crystal  space group  lab value  method  rigidity modulus [GPa]  elastic modulus [GPa]
Ga4Co8Sc18GeSi  #123  -  DFT (r2SCAN)  49  124
AuSr16Tl15Br32Cl16  #1  -  r2SCAN+rVV10  9  24
Mg4K3CsF12  #63  -  DFT (r2SCAN)  37  93
Hf3Lu6N10  #12  -  DFT (r2SCAN)  142  342
Al2ScAsTe3  #156  -  r2SCAN+rVV10  21  54
Mg45Tb13Si  #160  -  DFT (r2SCAN)  23  59
TaAu2  I4/mmm  -  DFT (r2SCAN)  51  139
Li3SbO4  #13  -  DFT (r2SCAN)  64  158
In4Co3Cs  #166  -  r2SCAN+rVV10  26  64
NiBO3  #148  -  DFT (r2SCAN)  113  284
Ga7As3O18  #2  -  DFT (r2SCAN)  80  205
Al9Ir3Sc2  #63  -  DFT (r2SCAN)  89  222
fergusonite NbYO4  #15  -  DFT (r2SCAN)  63  166
Sc8WN10  C2/m  -  DFT (r2SCAN)  152  366
BaSrSn  Pnma  -  DFT (PBEsol)  15  38
Cu3AsSe2S2  #5  -  DFT (r2SCAN)  30  80
Pd2Tl2In  P-3m1  -  DFT (r2SCAN)  27  72
Au2Bi4O9  #114  -  DFT (r2SCAN)  28  72
TaThN3  #31  -  DFT (PBEsol)  123  316
Ca2CdO3  Fddd  -  DFT (r2SCAN)  67  171
IrRuCsGeAs  #44  -  DFT (r2SCAN)  27  66
ZrSi3S8  P21/c  -  r2SCAN+rVV10  15  37
W3TaCuS8  #194  -  DFT (r2SCAN)  40  104
YCo3Ga2  Cmmm  -  DFT (r2SCAN)  66  168
AlHfTe  P4/nmm  -  DFT (r2SCAN)  49  124
Rb2Si4O9  #176  Rb2Si4O9 (amorphous): shear modulus 18.2 GPa  DFT (r2SCAN)  71  173
HgI2-type ZnCl2  -  -  r2SCAN+rVV10  11  28
In25Se24  P-31m  -  r2SCAN+rVV10  8  21
AgKCO3  #73  -  DFT (r2SCAN)  17  45
CsC8Te  P-1  -  r2SCAN+rVV10  48  117
RuTi16Mg15O48  #146  -  DFT (r2SCAN)  93  237
SnLa3CsTe3  #11  -  r2SCAN+rVV10  21  52